Computed values

At the BEEF-vdW level, OTi2Zr2 (P4/mmm, No. 123) (in the Hf2Zr2O lattice) shows an elastic constant C33 of 94.98 GPa, an elastic constant C44 of 64.18 GPa, a Poisson's ratio (Hill average) of 0.250, a longitudinal speed of sound in a polycrystal of 5.414 km/s, a transverse speed of sound in a polycrystal of 3.124 km/s and an elastic Debye temperature of 389.1 K.
According to WC, Cu5PtTaTi (Pmm2, No. 25) has a density of states within about 0.2 eV of the Fermi level of 0.700 states/eV per atom.